Calculated properties

VO2(M1) (P21/c) by r2SCAN+U -> ρ 4.64 g/cm^3, energy relative to competing phases 9 meV per atom [lab value: density = 4.65 g/cm³ (monoclinic, X-ray density)]
SrTiGeO5 (P21/c) by r2SCAN meta-GGA -> ρ 4.67 g/cm^3, energy relative to competing phases -18 meV per atom, atomization energy per atom 5.93 eV per atom
cadmium zinc sulfide CdZn2S3 (Cc, monoclinic) by r2SCAN meta-GGA -> ρ 4.40 g/cm^3, energy relative to competing phases 10 meV per atom, atomization energy per atom 3.06 eV per atom
Hf2ON (P-3m1, trigonal) by optB86b-vdW -> ρ 13.75 g/cm^3, energy relative to competing phases 189 meV per atom, density of states at the Fermi energy 0.35 per eV per atom
alpha-PbO2-type stannic oxide by r2SCAN meta-GGA -> ρ 7.02 g/cm^3, energy relative to competing phases 17 meV per atom, atomization energy per atom 4.79 eV per atom [lab value: SnO2 (P42/mnm): density = 6.95 g/cm³ (298 K); SnO2 (tetragonal, P42/mnm): cohesive energy = 4.733 eV per atom (atomization energy at 0 K)]
MgFeSiO4 (Pnma, orthorhombic) by r2SCAN+U -> ρ 3.81 g/cm^3, energy relative to competing phases 0 meV per atom
indium telluride In3Te4 (R-3m, rhombohedral) by r2SCAN+rVV10 -> ρ 6.55 g/cm^3, energy relative to competing phases 23 meV per atom, atomization energy per atom 2.97 eV per atom, density of states at the Fermi energy 0.18 per eV per atom
sodium calcium uranium oxide Na6Ca3U2O12 (C2, monoclinic) by r2SCAN meta-GGA -> ρ 4.72 g/cm^3, energy relative to competing phases 37 meV per atom, atomization energy per atom 5.29 eV per atom
Dy2BC (Cmcm) by r2SCAN meta-GGA -> ρ 8.62 g/cm^3, energy relative to competing phases 159 meV per atom, density of states at the Fermi energy 0.60 per eV per atom
CaF2 (Pnma) by r2SCAN meta-GGA -> ρ 3.52 g/cm^3, energy relative to competing phases 35 meV per atom, atomization energy per atom 5.49 eV per atom [lab value: CaF2 (Fm-3m): density = 3.18 g/cm³ (natural), cohesive energy = 1548 kJ/mol (298 K, enthalpy of atomization at 25 C)]
MgGa2GeN4 (I-42m, tetragonal) by r2SCAN+rVV10 -> ρ 5.30 g/cm^3, energy relative to competing phases 24 meV per atom, atomization energy per atom 4.62 eV per atom
manganese aluminum oxide Mn3Al2O8 (C2/m, monoclinic) by r2SCAN+U -> ρ 4.33 g/cm^3, energy relative to competing phases 121 meV per atom